Sr-Mg-Ag compound SrMg2Ag4 (I4/mmm, No. 139); DFT-LDA (remark: doubtful: it includes the strain energy of another functional's geometry); ΔEf: -0.2 eV per atom
Ti5S4Se6 (Cm, No. 8), Cm order with 47% unlike pairs; r2SCAN+D3(BJ); density of states within about 0.4 eV of the Fermi energy: 0.258 states/eV per atom; energy relative to the C2/m ordering with 53% unlike pairs: -2.195 meV per atom
Lu2AlNbO7 (Cm), -0.8% biaxial strain in the (001) plane; r2SCAN meta-GGA; strain energy Es: 1.465 meV per atom; average of the two in-plane principal stresses (tension taken as positive): -1.725 GPa
In2GaAlN4 (indium gallium aluminum nitride) (Amm2, No. 38); r2SCAN-L; V/N: 13 Å³ per atom